{"formula": "Co-Pd compound CoPd₃", "sg": "P4/mmm", "case": "ε_biax = +1% in the (001) plane", "xc": "MEAM (force field)", "min. optical phonon freq. at Γ (imag. as negative) [cm⁻¹]": 108.9}
{"formula": "Mo-Ni-Zn compound MoNi₆Zn", "sg": "P4/mmm", "xc": "DFT-r2SCAN", "volume [Å3/atom]": 11.2}